* clean wz-ZnO(10$\bar{1}$0) surface, surface Zn atom (bonded to 3 O, and to F of the adsorbate; 1.0 Å below the adsorbate-free surface's top heavy atom; one of 3 alike) beside reacted MoF6 (split into F5MoO (with O from the slab, on Zn) and F (on Zn)), at a coverage of 0.75/nm²: r2SCAN ΔSCF on r2SCAN+rVV10 geometries (remark: its lab check passed, but had no case like this; its calibration, in a metal, may not carry over; other products may be lower) BE(Zn 2p3/2) relative to E$_{vac}$ of the surface prior to adsorption (single-line experimental calibration) 1026.31 eV
* the gas-phase dissociative electron attachment e⁻ + YCl2(OtBu) → YCl(OtBu)⁻ + Cl: r2SCAN-D4//ωB97X-D3(BJ) (remark: not checked against measurements) thermochemical threshold at 0 K 4.38 eV
* (0001) face of 4H-SiC with one hydrogen atom bonded to every surface silicon atom, etch step (*C)2Si(OH)2 + H2O(g) + H2O(g) → (*C)Si(OH)3 + *CH + H2O(g) (H2O breaking the Si-C back bond, with a second H2O as the proton's relay; once the site has reacted with 1 H2O), computational cell spanning 0.98 nm² in the surface plane: HSE06-D3(BJ)//r2SCAN+rVV10 (remark: not checked against measurements; on the hexagonally stacked one of this polytype's two terraces) total binding energy of the two coadsorbed reactants relative to the free molecules and surface (negative if bound) -0.98 eV, energy of the separated products relative to the separated reactants -0.43 eV, reaction energy from separated reactants to adsorbed products -0.91 eV, desorption energy of the gas-phase product 0.48 eV
* saddle point for gas-phase formation of WO(SiF$_3$)F$_3$ from WOF$_4$ and SiF$_2$ by insertion, S = 0 pathway: ωB97X-D3(BJ) magnitude of the imaginary wavenumber 229 cm^-1, net Hirshfeld charge on the first reactant moiety -0.03 e